Calculated properties

With PET-OMat-S (machine-learned potential), we obtain for Tl2HgSiTe4 (space group I-42m) (remark: without LO-TO splitting) a highest optical phonon frequency at Γ of 326 cm-1.
With GGA-PBEsol, we obtain for Y2Ta3NbGe4 (space group C222) (remark: doubtful: it relaxed to a cell whose proportions differ from the given one's by over 8%) a theoretical VBM–CBM gap of 0.0 eV.
With r²SCAN, we obtain for a neutral Hf vacancy (site 1 of 4) in ordered Hf0.875Zr0.125N (space group P-1) (32-atom cell, μi = μi(pure element)) a defect formation enthalpy ΔHf of 1.4 eV.
When undoped SrHfO3 (cubic perovskite, Pm-3m) is measured, the band gap is 6.1 eV. Calculations on a substitutional Ag impurity at the Sr site in tetragonal SrHfO3 (substitution level 1/6) with HSE (remark: doubtful: the moment doesn't fit the electron count, so bands are partly filled on this k-mesh) yield a theoretical max. energy gap near EF of 4.744 eV, a theoretical electronic gap between occupied and empty levels of 0.000 eV, a total spin magnetic moment of the cell of 0.500 Bohr magnetons and a highest spin moment of any atom of 0.076 Bohr magnetons.
Calculations on Ti4Zn2Al3Ga3 (space group Cm) with HSE yield a ΔEf of -0.5 eV atom⁻¹.
With MACE-MPA-0 (machine-learned potential), we obtain for La3MnGa3Ge2 (space group P-62m) (remark: not the ground state) a ΔEf of -0.6 eV atom⁻¹.
With DD-RSH-CAM, we obtain for GaVO4 (space group Pnc2) a theoretical max. energy gap near EF of 4.276 eV and a theoretical electronic gap between occupied and empty levels of 4.276 eV.
With r²SCAN, we obtain for a substitutional Ga impurity at the C site in CSiO4 (space group P21) (substitution level 1/4) a lattice parameter a of 4.605 Å, a b-axis length of 4.682 Å, a lattice parameter c of 6.310 Å, an average distance from the dopant site to its 4 nearest neighbors of 1.839 Å and a relative variation of the volume per atom of 15.14 %.
With HSE, we obtain for the monoclinic Y2O3(001) surface (space group C2/m) (film thickness 22.5 Å) a nearest-neighbor distance averaged over all atoms of 2.202 Å, a z_max − z_min of the slab's atomic positions of 21.40 Å and a shortest nearest-neighbor distance of 2.017 Å.
With HSE, we obtain for Hf2Zr5MoC4N4 (space group Cm) (far pair) a DOS near EF (about ±0.4 eV) of 0.230 states/eV per atom.
With HISS, we obtain for the Ba2Ag2AsSb(11-20) surface (space group P-6m2) (film thickness 4.7 Å) a theoretical Eg^dir of 1.568 eV.
Calculations on InAl4P3Sb2 (space group R3m) with GGA-PBEsol yield a speed of sound (shear waves, polycrystal) of 3.017 km s⁻¹ and a Debye temperature ΘD from the average sound velocity of 343.6 K.
With r²SCAN, we obtain for the YAgAl(11-20) surface (space group P-6m2) (film thickness 11.4 Å) (remark: doubtful: the cells may differ in a second way, such as a distortion that only some of them made, so their differences needn't come from the stated change) a z_max − z_min of the slab's atomic positions of 9.194 Å.
Calculations on CsRbNb2N4 (space group F-43m) with HSE yield an isotropic shear modulus μ (Hill approximation) of 32.35 GPa, a modulus of elasticity (Hill average) of 88.18 GPa, a second-order elastic constant C11 of 133.7 GPa, a second-order elastic constant C12 of 93.74 GPa, a second-order elastic constant C44 of 44.72 GPa and a ν_VRH of 0.363.
With HSE, we obtain for the ScPdIn2(001) surface (space group Cmcm) (film thickness 7.3 Å) (remark: doubtful: the differences between the cells may be largely numerical noise or rounding) a WF of 4.0 eV.
With HSE, we obtain for Ta2NbAg6 (space group R-3m) a ΔEf of 0.4 eV atom⁻¹.
With Stillinger-Weber (force field), we obtain for ordered Zn0.375Cd0.625S (space group Cm) a bulk modulus B of 68 GPa.
With HSE06@PBE, we obtain for ordered Si0.5Ge0.5O2 (space group Cmmm) a theoretical Eg^dir of 5.047 eV.
With r2SCAN+D3(BJ), we obtain for a sheet of Ta2Mo3S5Se5 (space group Cm) (2 layers) a cleavage energy Ecl of 0.5 J/m².
Calculations on a substitutional Mn impurity at the Fe site in FeAl2 (space group Fddd) (substitution level 1/16) with GGA-PBEsol (remark: doubtful: the cell isn't fully relaxed) yield a total spin magnetic moment of the cell of 0.778 Bohr magnetons and a highest spin moment of any atom of 0.687 Bohr magnetons.
Calculations on a neutral Pt vacancy (site 3 of 4) in Hf2TiPt9 (space group P4/mmm) (24-atom cell, from the pure elements) with HSE (remark: doubtful: it includes the strain energy of another functional's geometry) yield a defect formation enthalpy ΔHf of 2.6 eV.
With DFT-LDA, we obtain for the FeCr2Se4(110) surface (space group C2/m) (film thickness 10.2 Å) a DOS near EF (about ±0.2 eV) of 0.906 states/eV per atom, a spin polarization around the Fermi energy of -15.92 % and a highest spin moment of any atom of 3.078 Bohr magnetons.
With DD-r2SCANH, we obtain for a substitutional As impurity at the Ga site in spinel ZnGa2O4 (substitution level 1/8) a theoretical max. energy gap near EF of 3.183 eV and a theoretical electronic gap between occupied and empty levels of 3.183 eV.
With BEEF-vdW, we obtain for a substitutional Hf impurity at the Ca site (11-fold site) in Ca2CuGe2 (space group C2/m) (substitution level 1/12) a DOS near EF (about ±0.4 eV) of 0.301 states/eV per atom.